DFT results

SiO2 on Si0.75Ge0.25(001) strained to Si, Si dangling bond (backed by two Si and one Ge, a centre of the Pb family) near the interface, 0.9 Å into the Si0.75Ge0.25 from interface 1, total charge 0, reaction: Si-F + H2O → Si-OH + HF | HSE (remark: one path at one site in one model; not checked against measurements) | transition state (TS) energy with the non-interacting neutral passivated defect and H<sub>2</sub>O gas molecule as the reference 1.08 eV | final-state energy E<sub>FS</sub> measured from the neutral passivated site and gas-phase H<sub>2</sub>O at infinite separation 0.11 eV